First-principles data

Q: What does r2SCAN+rVV10 give for ZnInSbTe (Pmn21) (anion: Sb)?
A: The reaction energy for hydrolysis to SbH$_3$ is 0.13 eV per H₂O.